Formula; Symmetry; Functional; Remark; Residual resistivity per at.% of excess Re (dilute limit, with Re on Al's site as the compensating defect, at the 8f Al site) [μΩ cm]
ReAl6; Cmcm; RPBE + defect scattering theory; "not checked against measurements; this defect holds the excess only above a site fraction of about 7e-08 at 400 °C; only the initial slope, as a whole at.% may add far less"; 102